Simulation summary

NiRhP (100) (space group #129), 6.9 Å thick
functional: DFT-LDA
remark: doubtful: it includes the strain energy of another functional's geometry
surface energy: 2.1 J/m2

CuAu5 (space group #123)
functional: AM05
density of states within about 0.2 eV of the Fermi level: 0.264 states/eV per atom